Formula	Space group	Case	Method	Remark	Result
bare Mo(110)	-	band of the C-H stretch of CH3 bonded to C (the higher in wavenumber of 2 such; one mode per cell) at the reacting site before the step Et* → CH2=CH2* + H* (earlier: Et is adsorbed alone), 1.1 nm² cell	r2SCAN+rVV10	-	average bond length for the stretching mode 1.092 Å; Cartesian harmonic force constant k coupling the two atoms along their bond 30.5 eV/Å²
4H-carborundum	-	Sc substitutional on Si next to a Be substitutional on Si, 4H polytype, charge -1, on the Si site with 4 C at 1.88 to 1.89 Å, atom: Be with 4 C at 1.77 to 2.08 Å, part of the defect	r2SCAN ΔSCF	such values missed their lab check, which had only other elements; HSE06 may give another structure	ΔE$_B$(Be 1s) relative to Be_Si (q = -2) 0.73 eV
α-Al2O3	R-3c	Ga on Al's site next to Ga on Al's site, charge 0, atom: Ga with 6 O at 1.90 to 2.05 Å, part of the defect	HSE06 ΔSCF on r2SCAN geometries	such values missed their lab check, which had only other elements	ΔE$_B$(Ga 2p) relative to Ga_Al (q = 0) -0.06 eV
amorphous InGaZnO_x (In/Ga/Zn molar ratio 1/4/1)	-	O atom (bonded to 1 In, 1 Ga and 1 Zn; 2.57 Å from the defect) at an O vacancy holding two H (charge 0; as two H on metals; the missing O was bonded to 1 In, 1 Ga and 1 Zn; nearest metals Ga at 1.7 Å, Zn at 2.1 Å, In at 2.3 Å, Ga at 3.3 Å and Ga at 3.7 Å)	HSE06 on r2SCAN geometries	such values missed their lab check; a learned potential made the glass; the sign means little, as η is near 1	NQCC C_Q for ¹⁷O -4.45 MHz
dissociation of adsorbed CH$_4$ into adsorbed CH$_3$ and H on AlCl-precovered Al/Co-terminated CoAl(110) (4.4 AlCl/nm²)	-	cell cross-section 0.91 nm^2	harmonic transition-state theory on RPBE//rev-vdW-DF2	the program warned about an electronic state; the reactant is unbound in this method, so this means little	log10 of the forward rate coefficient in s⁻¹ at 200 °C 2.4; log10 of the forward rate coefficient in s⁻¹ at 300 °C 3.8; log10 of the forward rate coefficient in s⁻¹ at 400 °C 4.8
Mg,Mo co-doped antipolar orthorhombic Pbca HfO$_2$ with 6.25% Mg and 6.25% Mo on the cation sites	-	zero external stress, random alloy modelled by one Hf$_{28}$Mg$_2$Mo$_2$O$_{64}$ SQS	r2SCAN+rVV10	-	ECN of O 3.3; mean bond length of oxygen atoms 2.111 Å
(0001) face of beta-Si$_3$N$_4$ carrying 6.0 NH$_2$ and 6.0 NH groups per square nanometer	-	etch step (*N)2(*NH)Hf(NH2) + HCl(g) → (*N)2(*NH)HfCl + NH3(g) (HCl replacing NH2; Hf in place of the reacting Si atom; the site also has a dative bond to *NH), supercell cross-section 1.50 nm²	r2SCAN+rVV10	the saddle covers only a later part of the step; the saddle may be that of another motion	change in surface-normal dipole per cell at the TS vs. the pre-reaction surface (outward positive) -0.29 e Å
alpha-quartz SiO2	P3221	Hf on Si's site next to Sn on Si's site, charge +1, spin 1/2, about C1 symmetry, nucleus: Sn with 4 O at 1.90 to 2.01 Å, part of the defect, 2.01 Å from the atom with the most spin	HSE06 hybrid DFT	-	Voronoi spin population of the atom -0.008 electrons; integrated s spin density inside the atomic PAW sphere -0.009 electrons; atomic p spin population ρ$_p$ (PAW sphere) -0.013 electrons; d-orbital spin population in the atom's PAW sphere 0.008 electrons; f-projected spin magnetization within the atom's PAW sphere 0.004 electrons
cubic indium sesquioxide	-	In vacancy defect next to a N substitutional on O, charge 0, spin 1, on the In site with 6 O at a mean 2.19 Å, about C1 symmetry, nucleus: O with 1 N at 1.24 Å, 1.24 Å from the atom with the most spin	PBEsol on HSE06 geometries	-	isotropic hyperfine parameter a for ¹⁷O -12.4 MHz; anisotropic ¹⁷O hyperfine coupling constant b (A∥ = a + 2b) 24.7 MHz; C$_Q$(¹⁷O) -6.81 MHz; Voronoi spin population of the atom 0.581 electrons
hydroxylated anatase TiO2(001), with 4.7 terminal OH per nm²	-	reaction (O)2Ti(NMe2)2* + H2O → (O)2Ti(NMe2)(OH)* + HNMe2 (co-reactant's ligand exchange; following O-H* + Ti(NMe2)4 → O-Ti(NMe2)3* + HNMe2 and then O-H* + O-Ti(NMe2)3* → (O)2Ti(NMe2)2* + HNMe2; the grafted Ti is bonded to two O of the surface), 1.28 nm² cell	HSE06-D3(BJ)//r2SCAN+rVV10	r2SCAN+rVV10 missed its lab check on barriers; other bonds change too; the starting fragment isn't quite the equation's	barrier height referenced to the adsorbed state 0.86 eV
the gas-phase dissociative ionization e⁻ + PGMEA → CH3OCH2CH(CH3)OCO + CH3⁺ + 2 e⁻	-	parent molecule: 1-methoxy-2-propyl acetate	CCSD(T)//ωB97X-D3(BJ)	-	thermochemical reaction threshold ΔE(0 K) 13.80 eV
non-crystalline ZrSiO$_4$	-	reaction Si-O + H2 → Si-H + H-O of one molecule with one Si-O bond, at a representative 1.67 Å Si–O bond, with the attacked Si coordinated by 4 O, and the leaving O by 1 Si and 2 Zr at 126° and 129° to that bond	rev-vdW-DF2 on r2SCAN+rVV10 geometries	barely checked against measurements; a learned potential made the glass; probably about 0.2 eV too low, to judge by coupled cluster on molecules; the search is unsure in glasses with a metal	barrier height ΔE‡ relative to the infinitely separated molecule and glass 2.36 eV